Calculated properties

* α-cristobalite SiO<sub>2</sub>(101) surface with 4.9 single silanol groups per nm², band of the antisymmetric C-H stretch of CH2 bonded to C and O (one mode per cell) at the reacting site after the step O-H* + SiMe3(OEt) → O-SiMe2(OEt)* + CH4, cell area 1.6 nm²: PBEsol (remark: not checked against measurements; the product may have lower forms; rough, from few k-points) IR intensity per cell summed over both in-plane directions 16 km/mol
* Cu grown by thermal ALD on Cu(111) from Cu(hfac)(COD)/(CH3)2NNH2, doses: 10 Pa for 2 s then 100 Pa for 10 s, with 5 s purges, cod: 1,5-cyclooctadiene, hfac: hexafluoroacetylacetonate: a mean-field microkinetic model on rev-vdW-DF2 (worse than guessing on published processes) (remark: this model missed its lab check; the precursor already loosens a ligand as it lands; the model has no sink for the precursor's carbon, so any that stays limits growth; no growth of Cu; that may be false, as this functional puts deposition too far uphill) net Cu loading per cycle at T = 100 °C 0.020 atoms/nm²
* clean In<sub>0.5</sub>Ga<sub>0.5</sub>As(110) surface, O atom (bonded to C, and to Ga of the surface) of intact adsorbed acetic acid, at a coverage of 0.69/nm²: HSE06 ΔSCF on r2SCAN+rVV10 geometries (remark: its lab check passed, but had no case like this; the alloy is an ordered stand-in; less sure, as electrons probably drifted into a level that the hole pulls down) O 1s binding energy (referenced to the vacuum level of the adsorbate-free surface, calibrated to one measured line) 537.69 eV
* zincblende AlAs (No. 216), migration of the Ti<sub>Al</sub>–V<sub>Al</sub> pair, path: the lowest for long-range travel, charge -2: r²SCAN (remark: it may have changed its form; not checked against measurements) lowest migration barrier over all orientations under +2% biaxial strain in the (001) plane 1.600 eV
* elementary step Al(C<sub>2</sub>H<sub>5</sub>)Cl* → AlCl* + C<sub>2</sub>H<sub>5</sub>* over Al/Cu-terminated η2-CuAl(001) with lattice axes ordered b < c < a: rev-vdW-DF2 (remark: this method missed its lab check) transition-state energy relative to the adsorbed reactant 0.61 eV
* a-InGaZnO (In:Ga:Zn = 3:2:1), O atom (bonded to 2 In and 1 Ga; 2.56 Å from the defect) at interstitial H (charge -1; as H on metal; nearest metals Ga at 1.6 Å, Zn at 1.8 Å, Ga at 2.9 Å, Ga at 3.2 Å and In at 3.4 Å): HSE06 on r2SCAN geometries (remark: such values missed their lab check; a learned potential made the glass; usually not the lowest form at this charge) ¹⁷O quadrupolar coupling constant C_Q 5.60 MHz
* pristine W(110) slab, band of the antisymmetric Mo-Cl stretch of Cl bonded to Mo and W (one mode per cell) at the reacting site before the step MoCl4* → MoCl3* + Cl* (earlier: MoCl5 dissociates at its bond to Cl), cell area 1.1 nm²: r2SCAN+rVV10 (remark: not checked against measurements) infrared intensity I<sub>⊥</sub> (per cell, field perpendicular to the surface plane) 0.0 km/mol
* gaseous Mn(CF3)(CO)5, name: pentacarbonyl(trifluoromethyl)manganese: r2SCAN-D4//ωB97X-D3(BJ) (remark: not checked against measurements) adiabatic electron affinity (anion is a weakly bound complex of fragments) 1.25 eV, vertical detachment energy of the anion (weakly bound fragments) 3.19 eV
* subsurface interstitial Si under the Al-terminated γ-TiAl(110) surface, indices of the four-atom cell, 1.5 Si atoms/nm², most stable site 2.15 to 5 Å deep: rev-vdW-DF2 (remark: this method missed its lab check on pure metals; a whole plane shifted sideways, so it may depend on the slab's size; metastable, as a structure with a displaced host atom lies over 1 eV lower) absorption energy (Si taken from solid Si, negative if exothermic) 2.95 eV
* clean InP(110) surface, F atom (in F3S, which has no bond to the surface; bonded to S; F-S 1.53 Å) of reacted SF6 (split into F3S (with no bond to the surface), 2 × F (on In) and F (on P)), at a coverage of 0.68/nm²: r2SCAN on r2SCAN+rVV10 geometries (remark: other products may be lower) ground-state Bader charge of F -0.66 e
* Hf1 O2 (No. 29), H-H pair (H<sub>i</sub>–H<sub>i</sub>), charge -2, C1 symmetry, local vibrational mode: the 6th highest of 6, shared by the defect's H and H: r²SCAN fraction of the mode's kinetic energy on the defect H atom that is closer to its nearest Hf 0.63, proportion of the vibrational mode's kinetic energy carried by the defect H with the larger separation from its closest Hf 0.23, modal KE fraction (O neighbour, 2.24 Å from defect H) 0.03, modal KE fraction (O neighbour, 2.27 Å from defect H) 0.02
* intermediate of the gas-phase protolysis Rh(hfac)(CO)2 + N2H4 → Rh(NH2NH)(CO)2 + Hhfac, singlet, whose only reacting bonds are the old H-N and the new Rh-N; Hhfac: hexafluoroacetylacetone (enol), hfac: hexafluoroacetylacetonate: PW6B95-D3(BJ)//ωB97X-D3(BJ) (remark: not checked against measurements) H(298 K) − ΣH(free reactants, 298 K) 10.0 kJ mol⁻¹